DFT results

## adsorbed Cp layer on the Si-terminated Mo3Si(110) surface, supercell area of 2.03 nm²
rev-vdW-DF2 results
work function (2.5 per nm²): 4.02 eV
mean Bader charge per adsorbate (2.5 per nm²): -0.71 e
work function (3.0 per nm²): 3.99 eV
mean Bader charge per adsorbate (3.0 per nm²): -0.82 e
work function (3.4 per nm²): 4.00 eV
mean Bader charge per adsorbate (3.4 per nm²): -0.80 e

## β-Si3N4, Ge(Si)–V(N), charge -3, on the N site with 3 Si at 1.73 to 1.74 Å, atom: Ge with 2 N at 2.23 to 2.24 Å and 2 Si at 2.36 Å, part of the defect
PBEsol ΔSCF on r2SCAN geometries results
remark: such values missed their lab check
core-level Ge 2p binding-energy shift (relative to Ge on Si's site at charge 0): -4.01 eV

## clean RuAl(110), N atom (bonded to 2 C and Si, and to Ru of the surface; one of 2 alike) of intact adsorbed SiMe2(NMe2)2, at a coverage of 1.00/nm²
r2SCAN ΔSCF on r2SCAN+rVV10 geometries results
remark: not checked against measurements
initial-state part of the N 1s shift (relative to N bonded to 2 C and Si in gaseous SiMe2(NMe2)2, after adding the adsorbate-free surface's work function): 3.05 eV

## Ir [Fm-3m], substrate-free layer, 0.67 nm thick, parallel to the (111) plane, 3 layers of atoms, upper face decorated with ordered chlorine adatoms (7.8 nm⁻²), J ∥ [10-1], T = 300 K
r²SCAN results
remark: not checked against measurements; the adsorbed atoms are so close that they probably repel and overlap
ballistic conductance per width: 13.0 G₀/nm
ballistic conductance per cross-sectional area: 1.51 ×10¹⁵ S/m²
ratio to the bulk's ballistic conductance per area: 0.754
ratio to the bulk's conductivity (at the same constant relaxation time): 0.534
ratio to the clean film's ballistic conductance (along the same crystal direction): 0.720

## wz-AlN:Ca,Si with 8.33% Ca and 8.33% Si as percentages of all cation sites, (0001) growth plane, +1% biaxial strain, disorder represented by a single quasi-random Al40Ca4Si4N48 supercell
r²SCAN results
remark: not checked against measurements
longitudinal sound speed along c at open circuit: 10.30 km/s

## single Pt atom on freestanding pristine monolayer TiS2 in the 1T phase
RPBE on r2SCAN+rVV10 geometries results
remark: the same calculation in r2SCAN+rVV10 missed its lab check
binding energy (at its deepest site, against the free atom, positive if bound): 3.65 eV
energy relative to the free atom (at the transition state for passing through): -1.71 eV

## Ge(111)-H surface, reaction H* + H* → H2(g) (recombinative desorption) at two neighbouring top atoms (Ge-H and Ge-H), 1.25 nm² supercell
rev-vdW-DF2//r2SCAN+rVV10 results
remark: not checked against measurements
reaction energy (to the separated products): 1.17 eV
reaction energy (to the adsorbed products, before desorption): 1.38 eV
desorption energy of the gaseous product: -0.21 eV

## aqueous conversion of [Hf(C6H5O7)(OH)3]²⁻ (distorted octahedral, singlet, ligand bound by 1 alcohol OH and 2 carboxyl O, protonated at coordinated alcohol O) to [Hf(C6H5O7)(OH)3]²⁻ (octahedral, singlet, ligand bound by 1 alcohol O and 2 carboxyl O, protonated at carboxyl O), ligand, in any protonation state: citrate
PBE0-D3(BJ)/SMD//B3LYP-D4 with no outer waters results
remark: not checked against measurements
standard Gibbs energy change at 25 °C: -0.9 kJ/mol

## interstitial H near the Si4O5N2/Si(001) interface, 5.5 Å into the Si from interface 1, bonded to 2 Si at charge +1, bonded to 1 Si at charge -1, Fermi level at the VBM of Si, against H2 molecules
HISS results
remark: one site in one model; not checked against measurements
formation energy (charge +1): 0.52 eV
formation energy (charge 0): 1.67 eV

## a-SiO2 with 4.1 surface OH sites per nm², band of the antisymmetric Si-O stretch of O bonded to two Si (one mode per cell) at the reacting site after the step O-H* + Si(nPr)(OMe)3 → O-Si(nPr)(OMe)2* + MeOH, 1.5 nm² surface cell
PBEsol results
remark: not checked against measurements; one small patch, and a learned potential made the glass; the product may have lower forms
infrared intensity (per cell, field normal to the surface): 62 km/mol

## InGaZnO4 [P2/m], Zn on In's site, Ga and Zn ordered in rows, charge 0, spin 1/2, on the In site with 6 O at a mean 2.19 Å, about C2h symmetry, nucleus: Ga with 5 O at 1.87 to 2.17 Å, 3.89 Å from the atom with the most spin, mean of 2 alike
r2SCAN on HSE06 geometries results
quadrupole coupling eQVzz/h of ⁶⁹Ga: 7.64 MHz
net spin on the atom (in its Voronoi cell): -0.001 electrons

## Co [P63/mmc], decohesion at a (0001) layer of indium atoms substituting for cobalt, In coverage 4.78 atoms nm⁻² or 1 per 4 primitive 1×1 cells, no net cell charge, cleavage through a 1.98 Å interlayer gap
PBEsol results
remark: this method missed its lab check
change in the relaxed work of separation per In atom (its segregation energy from the crystal to the new surface, negative if it embrittles): -2.28 eV
relative change in the relaxed work of separation (from the pure crystal's): -34.5 %